| Compound | System | Functional | Remark | V(r)/[Z₁Z₂e²/(4πε₀r)] at a separation of 0.7 Å | V(r)/[Z₁Z₂e²/(4πε₀r)] at a separation of 0.8 Å | V(r)/[Z₁Z₂e²/(4πε₀r)] at a separation of 0.9 Å | V(r)/[Z₁Z₂e²/(4πε₀r)] at a separation of 1 Å |
|---|---|---|---|---|---|---|---|
| isolated neutral Ti–Bi diatomic system | Φ = V/V_C, with V_C the bare-nucleus Coulomb repulsion, lowest electronic state found | scalar-relativistic r²SCAN | not checked against measurements | 0.0209 | 0.0145 | 0.0104 | 0.00761 |